DFT results

DFT-PBEsol predicts that Ga on the Al site (Ga_Al) (next to 12 Al) in NiAl7 [I4/mmm] (14.3% Ga substitution) has a near-Fermi-level density of states (DOS, window half-width ≈ 0.4 eV) of 0.349 states/eV per atom.
DFT-PBEsol gives Cu3Al5 [Pm] a near-Fermi-level density of states (DOS, window half-width ≈ 0.4 eV) of 0.315 states/eV per atom.
HSE06@PBE predicts that CdZnSeTe (11-20) [P3m1] (4.4 Å slab) has an electron affinity χ of 3.2 eV.
DFT-PBEsol predicts that ThCr2Si2-type BaPd2As2 (100) (4.4 Å slab) has a near-Fermi-level density of states (DOS, window half-width ≈ 0.2 eV) of 0.491 states/eV per atom.